{"formula": "Hf2Ni2AlSb (hafnium nickel aluminum antimonide)", "sg": "#43", "case": "Hf-site Sc, 1 in every 8 substituted", "xc": "mBJ", "calculated widest gap near the Fermi level [eV]": 0.404, "calculated gap between filled and empty levels [eV]": 0.000}
{"formula": "Ti2Pd2Sn", "sg": "R-3m", "case": "(0001) surface, 9.5 Å film", "xc": "PBEsol+DMFT", "largest lasting moment of a d shell in the paramagnet [μB]": 0.376, "largest instantaneous moment of a d shell [μB]": 1.692, "mass enhancement of the quasiparticles": 1.344}
{"formula": "CaRu2As2 (calcium ruthenium arsenide)", "sg": "#139", "case": "(100) face, 4.2 Å thick", "xc": "WC", "calculated band gap [eV]": 0.00}
{"formula": "ScZr2Fe", "case": "(001) film, about 8 Å thick (on the ordered crystal's own axes), with Co for the outermost Fe", "xc": "HSE06", "calculated band gap [eV]": 0.00}
{"formula": "HfNi4P2 (hafnium nickel phosphide)", "sg": "#136", "case": "neutral P antisite on the Ni site, 28-atom cell, μi = μi(pure element)", "xc": "r²SCAN+rVV10", "formation energy [eV]": 1.61}
{"formula": "keatite (silica)", "case": "neutral vacancy on the Si sublattice (site 2 of 2), 36-atom supercell", "xc": "PBEsol", "calculated widest gap near the Fermi level [eV]": 3.752, "calculated gap between filled and empty levels [eV]": 0.242, "expt.": "undoped SiO2 (phase not stated): band gap = 8.95 eV"}
{"formula": "Y2FePt3Ge4 (yttrium iron platinum germanide)", "sg": "#115", "xc": "HSE06", "density of states within about 0.4 eV of the Fermi level [states/eV per atom]": 0.335}
{"formula": "ZrTi2C3 (zirconium titanium carbide)", "sg": "#139", "case": "(110) face, 4.4 Å thick", "xc": "BEEF-vdW", "calculated band gap [eV]": 0.00}
{"formula": "magnesium hafnate (MgHfO3)", "sg": "#148", "case": "neutral native Hf interstitial, 40-atom supercell", "xc": "HSE06", "remark": "doubtful: differences from other cells or methods may come from unequal k-meshes, smearings or other settings", "largest spin moment on one atom [μB]": 0.504}
{"formula": "HgPb2O2Cl2 (010) surface", "sg": "#12", "case": "9.7 Å thick", "xc": "MS2", "calculated smallest direct gap [eV]": 2.705}
{"formula": "Ti6C2N", "sg": "P42/mnm", "xc": "r2SCAN", "density of states within about 0.4 eV of the Fermi level [states/eV per atom]": 0.555}
{"formula": "Sc-Hf-Sn compound ScHfSn", "sg": "#129", "case": "(100) face, 8.4 Å thick", "xc": "r²SCAN+SOC", "remark": "doubtful: it includes the strain energy of another functional's geometry", "surface energy [J/m2]": 1.65}
{"formula": "CsRb2IrO4 (cesium rubidium iridium oxide)", "sg": "#119", "case": "O-site S, 1 in every 16 substituted", "xc": "LDA", "remark": "doubtful: it includes the strain energy of another functional's geometry", "substitution energy [eV]": 2.51}
{"formula": "rock-salt HfN", "sg": "Fm-3m", "case": "Li substituting for Hf, 6.25% Li", "xc": "MS-PBEl", "density of states within about 0.4 eV of the Fermi level [states/eV per atom]": 0.278}
{"formula": "W-Rh compound WRh3", "sg": "#221", "case": "(311) face, 10.4 Å thick", "xc": "HSE06", "calculated band gap [eV]": 0.00}
{"formula": "BaSi2", "sg": "P4332", "case": "Ga substituting for Si, 1 in 16", "xc": "r²SCAN+D3(BJ)", "remark": "doubtful", "substitution energy [eV]": -0.18}